First-principles data

When tetragonal Cs₂Th(PO₄)₂ in #141 is calculated with DFT (r2SCAN), the electron mass (in the ab plane) is 0.82 m_e and the electron mass (along c) is 0.43 m_e. When monoclinic TlHgPS₄ in #11 is calculated with r2SCAN+rVV10, the electron mass (along b) is 0.42 m_e, the electron mass (at 8° from [10−1]) is 0.43 m_e and the electron mass (at 21° from the normal to the bc plane) is 2.0 m_e. When PtAl2Br4Cl4 in C2/m is calculated with r2SCAN+rVV10, the electron mass (along b) is 1.4 m_e and the electron mass (at 9° from [101]) is 31 m_e. When monoclinic Y₂Ag₂NpS₆ in #12 is calculated with DFT (r2SCAN), the electron mass (at 3° from a) is 5.0 m_e, the electron mass (along b) is 5.2 m_e and the electron mass (at 3° from the normal to the ab plane) is 16 m_e. We ran r2SCAN+rVV10 on SnSeS in C2/m and found that its electron mass (along b) is 0.26 m_e, its electron mass (at 20° from c) is 0.40 m_e and its electron mass (at 20° from the normal to the bc plane) is 0.55 m_e. When triclinic Y₂Ge₂O₇ in #2 is calculated with DFT (r2SCAN), the electron mass (at 15° from a) is 0.46 m_e, the electron mass (at 9° from the normal to the ab plane) is 0.50 m_e and the electron mass (at 13° from the normal to the ac plane) is 0.54 m_e. When triclinic C₁₆H₂₃N₃O₅ in #1 is calculated with r2SCAN+rVV10, the electron mass (at 5° from the normal to the bc plane) is 2.9 m_e and the electron mass (at 2° from b) is 9.8 m_e. When Rb2LiPS4 in P-1 is calculated with r2SCAN+rVV10, the electron mass (along b) is 0.58 m_e, the electron mass (at 4° from [10−1]) is 5.4 m_e and the electron mass (at 28° from [1−11]) is 7.7 m_e. When PmCu3S3 in R-3 is calculated with DFT (r2SCAN), the electron mass (in the ab plane) is 0.78 m_e and the electron mass (along c) is 0.62 m_e. We ran r2SCAN+rVV10 on triclinic Na₂SiO₂(OH)₂·4H₂O in #2 and found that its electron mass (at 3° from c) is 0.52 m_e and its electron mass (across that direction) is 0.53 m_e. We ran r2SCAN+rVV10 on tetragonal Fr₄TlCl₅ in #79 and found that its electron mass (in the ab plane) is 8.9 m_e and its electron mass (along c) is 0.36 m_e. We ran r2SCAN+U+rVV10 on Sn2VF8 in C2/m and found that its electron mass (at 15° from [10−1]) is 30 m_e, its electron mass (along b) is 46 m_e and its electron mass (at 31° from [101]) is 48 m_e.